NbW2S5Te in Cm, As substituting for S (site 2 of 5), 6.67% As by HSE06+D3(BJ) → density of states within about 0.4 eV of the Fermi level 0.301 states/eV per atom
Au6Ag in P4/mmm by r²SCAN+SOC → density of states within about 0.4 eV of the Fermi level 0.243 states/eV per atom
TiHf5NbC7 in Cm by OFR2 → density of states within about 0.4 eV of the Fermi level 0.197 states/eV per atom
Ru4Rh3 in P63/m, neutral Rh-on-Ru antisite (next to 5 Rh and 7 Ru), 28-atom cell by r2SCAN meta-GGA → density of states within about 0.4 eV of the Fermi level 1.048 states/eV per atom
Ba4CaInAl5 in P-6m2 by MS0 → density of states within about 0.4 eV of the Fermi level 0.589 states/eV per atom
C49 TiSi2 in Cmcm by r²SCAN+SOC → density of states within about 0.4 eV of the Fermi level 0.262 states/eV per atom
Mg3Ag3Sn in P63/m by HISS → density of states within about 0.4 eV of the Fermi level 0.219 states/eV per atom
Ni2Cu7 in P-62m, Pd_Cu (13-fold site), with 7.14% palladium by r²SCAN+rVV10 → density of states within about 0.4 eV of the Fermi level 0.649 states/eV per atom